First-principles data

According to GGA-PBEsol, TaCo4Al5 in P4/mmm has an electrical resistivity at 300 K of 11.2 μΩ-cm. At the r²SCAN level, Y4GaPS2 in P2/m shows an electrical resistivity at 300 K of 31.7 μΩ-cm. At the r²SCAN level, Al₃C in R-3m shows an electrical resistivity at 300 K of 9.7 μΩ-cm. At the r²SCAN level, Zn2ScSn in P4/mmm shows an electrical resistivity at 300 K of 10.6 μΩ-cm. At the r²SCAN level, ZrTiSi in Fmmm shows an electrical resistivity at 300 K of 28.2 μΩ-cm. According to GGA-PBEsol, Hf₃NbC₂N₂ in P-6m2 has an electrical resistivity at 300 K of 27.2 μΩ-cm. At the r²SCAN level, Zr₃Cu₂AuAl₃ in P-62m (remark: doubtful) shows an electrical resistivity at 300 K of 125.9 μΩ-cm. According to GGA-PBEsol, Zr6In2N in Fm-3m (on the lattice of Ti6In2N) (remark: doubtful) has an electrical resistivity at 300 K of 142.1 μΩ-cm. At the r²SCAN level, MAX-phase V₂GaN shows an electrical resistivity at 300 K of 33.6 μΩ-cm. At the GGA-PBEsol level, D022 NbGa₃ (+1.6% uniaxial strain along [001]) shows an electrical resistivity at 300 K of 25.2 μΩ-cm. At the r²SCAN level, cubic perovskite BaNbO3 in Pm-3m shows an electrical resistivity at 300 K of 10.4 μΩ-cm. According to GGA-PBEsol, Y2GaAl in P4/mmm has an electrical resistivity at 300 K of 20.8 μΩ-cm. According to r²SCAN, 312 MAX phase Ti₃C₂Ge has an electrical resistivity at 300 K of 16.9 μΩ-cm. As measured, it has a resistivity of 28.6 μΩ cm (ceramic). According to GGA-PBEsol, LaInGe in C2/m has an electrical resistivity at 300 K of 67.6 μΩ-cm. At the GGA-PBEsol level, RbAg5 in P6/mmm shows an electrical resistivity at 300 K of 8.1 μΩ-cm. According to r²SCAN, hexagonal molybdenum monophosphide has an electrical resistivity at 300 K of 11.1 μΩ-cm.